First-principles data

Within DFT (r2SCAN), K_{Al} in wurtzite aluminum nitride (spin magnetic moments of 0 and 1 μB in charge states +2 and +1, respectively) (remark: the spin is unsure; may be a broken-symmetry spin state; such energies were too low in their lab check) is found to have a vertical optical emission energy, conduction band to defect, charge +2 before capture of 4.28 eV and a vertical absorption energy for exciting a valence band electron to the defect at charge +2 of 0.63 eV.
The V_{O}-Si_{Hf} associate in monoclinic hafnium oxide (O site with 3 Hf ligands, mean bond length 2.08 Å, net spin moment 0 μB when the charge is -2 and 1 μB when it is -3, metastable geometry at charge -3) was studied in DFT (r2SCAN) (remark: a lower electronic state was found; it has rearranged away from the named sites; one charge is never the lowest (negative U); the host also self-traps holes; such energies were too low in their lab check), where its vertical photoluminescence energy for hole capture at charge -3 equals 3.59 eV.
Within DFT (r2SCAN), N on O's site in monoclinic ZrO2 in P21/c (on the O site with 3 Zr neighbours at a mean 2.09 Å, net spin 1 μB at charge +4 and 0 μB at charge +3, in a metastable form at charge +3) (remark: it has rearranged away from the named sites; one charge is never the lowest (negative U); such energies were too low in their lab check) is found to have a vertical optical emission energy, conduction band to defect, charge +4 before capture of 1.49 eV.
Sc on Si's site next to a vacancy of Si in 4H-SiC in P63mc (on the hexagonal site of Si and the quasi-cubic site of Si, net spin 2 μB at charge -1 and 3 μB at charge -2, in a metastable form at charge -1) was studied in DFT (r2SCAN) (remark: the same atoms are lower as another defect; may be a broken-symmetry spin state; the spin is unsure; the pair isn't bound at some charges; such energies were too low in their lab check), where its vertical optical emission energy, conduction band to defect, charge -1 before capture equals 1.10 eV, its vertical absorption energy for exciting an electron from the defect at charge -2 to the conduction band equals 1.55 eV, its vertical photoluminescence energy for hole capture at charge -2 equals 1.06 eV and its vertical absorption energy for exciting a valence band electron to the defect at charge -1 equals 1.51 eV.
Within HISS, the V_{O}-C_{Al} associate in alpha-alumina (net magnetization 0 μB (q = +3), 1 μB (q = +2), metastable geometry for q = +2) (remark: it has rearranged away from the named sites; one charge is never the lowest (negative U); an unsure charge correction; such values missed their lab check) is found to have a vertical optical emission energy, conduction band to defect, charge +3 before capture of 2.89 eV, a vertical absorption energy for exciting an electron from the defect at charge +2 to the conduction band of 6.56 eV, a vertical photoluminescence energy for hole capture at charge +2 of 2.89 eV and a vertical absorption energy for exciting a valence band electron to the defect at charge +3 of 6.55 eV.
The F_{i}-Sn_{Ga} associate in IGZO in P2/m (cation-ordered structure, total magnetic moment 1 μB for q = +1 and 0 μB for q = 0) was studied in DD-r2SCAN (remark: such values missed their lab check), where its vertical optical emission energy, conduction band to defect, charge +1 before capture equals 0.90 eV and its vertical absorption energy for exciting a valence band electron to the defect at charge +1 equals 3.18 eV.
The V_{N}-Hf_{Si} associate in beta-silicon nitride (N site with 3 Si ligands, mean bond length 1.74 Å, net spin moment 0 μB when the charge is -1 and 1 μB when it is -2, metastable geometry at charge -1) was studied in hybrid DFT (HSE06) (remark: such energies were too low in their lab check), where its vertical optical emission energy, conduction band to defect, charge -1 before capture equals 0.55 eV, its vertical absorption energy for exciting an electron from the defect at charge -2 to the conduction band equals 1.86 eV, its vertical photoluminescence energy for hole capture at charge -2 equals 3.90 eV and its vertical absorption energy for exciting a valence band electron to the defect at charge -1 equals 5.22 eV.
Os_{In} in bixbyite indium oxide in Ia-3 (In site with 6 O ligands, mean bond length 2.19 Å, net spin moment 2 μB when the charge is +3 and 3 μB when it is +2, metastable geometry at charge +2) was studied in HISS (remark: such values missed their lab check), where its vertical optical emission energy, conduction band to defect, charge +3 before capture equals 1.07 eV and its vertical absorption energy for exciting an electron from the defect at charge +2 to the conduction band equals 3.47 eV.
The Sb_{Si}-Sb_{Si} associate in silicon-I (spin magnetic moments of 0 and 1 μB in charge states +2 and +1, respectively) was studied in DFT (r2SCAN) (remark: the pair isn't bound at some charges; depends on the cell's size; such energies were too low in their lab check), where its vertical optical emission energy, conduction band to defect, charge +2 before capture equals 0.22 eV, its vertical absorption energy for exciting an electron from the defect at charge +1 to the conduction band equals 0.23 eV, its vertical photoluminescence energy for hole capture at charge +1 equals 0.54 eV and its vertical absorption energy for exciting a valence band electron to the defect at charge +2 equals 0.56 eV.